| Formula | Case | Method | Remark | Quadrupole coupling C_Q of ⁷¹Ga [MHz] |
|---|---|---|---|---|
| InGaZnO4 in the amorphous state | Ga atom (bonded to 4 O at 1.82 to 1.88 Å) (the higher in coupling of 2 such), defect-free, quenched sample 1 | HSE06 on r²SCAN geometries | such values missed their lab check; a learned potential made the glass | 14.8 |
| Ga2O3 in the amorphous state | Ga atom (bonded to 5 O at 1.83 to 2.22 Å), defect-free, quenched sample 2 | r²SCAN with semicore states | such values missed their lab check; a learned potential made the glass | 16.0 |